Simulation summary

HfWSi (space group Pnma), Nb on the Hf site (Nb(Hf)), on 1 of 8 sublattice sites / SevenNet-0 (machine-learned potential) / substitution energy 0.4 eV
β-NbPt3, Bi on the Nb site (Bi(Nb)) (site 2 of 2), on 1 of 8 sublattice sites / GAM / substitution energy 2.0 eV